DFT results

Within r2SCAN+SOC, HfZr9Ga6O2 (Amm2) (close pair) is found to have a density of states within about 0.4 eV of the Fermi level of 0.540 states/eV per atom. Within r²SCAN, trigonal Zn5MgSe4Te2 (P31m) is found to have a volume of 25.3 Å³/atom. Neutral Va_Si in hexagonal Cu3La2Si (P6_3/mmc) (36-atom cell, chemical potentials of the pure elements) was studied in r²SCAN, where its formation energy equals 2.66 eV. Within MS1, a neutral Rh-on-Co antisite in Rh2CoAl4 (P4/mmm) (28-atom cell, from the pure elements) (remark: doubtful: it includes the strain energy of another functional's geometry) is found to have a formation energy of -1.09 eV. Ga2ZnO4 spinel was studied in r2SCAN+D3(BJ), where its theoretical widest gap near the Fermi level equals 3.294 eV and its theoretical gap between filled and empty levels equals 3.294 eV. Within GGA-PBEsol, tetragonal HfGeS (100) (P4/nmm) (7.2 Å slab) is found to have a work function of 4.60 eV. Within r²SCAN, tetragonal RhScLaSi2 (100) (I-4m2) (6.2 Å slab) is found to have a mean distance to the nearest neighbour of 2.604 Å, a distance between the film's outermost nuclei of 4.537 Å and a shortest distance between two atoms of 2.402 Å. Within HSE, Ge substituting for Ga (next to 12 Ga) in AgGa7 (Fm-3m) (1 in 28) (remark: doubtful) is found to have a density of states within about 0.4 eV of the Fermi level of 0.375 states/eV per atom. tetragonal SnPt2LaP (110) (P4/nmm) (4.5 Å slab) was studied in r²SCAN, where its surface energy equals 0.91 J/m2. trigonal In2ScN3 (P-3m1) was studied in GGA-PBEsol, where its elastic Debye temperature equals 561.5 K. monoclinic Bi4AuPd (P2_1/c) was studied in HSE, where its density of states within about 0.4 eV of the Fermi level equals 0.417 states/eV per atom. Neutral In_La in tetragonal In8IrLa2 (P4/mmm) (33-atom cell, chemical potentials of the pure elements) was studied in GGA-PBEsol, where its formation energy equals 2.96 eV.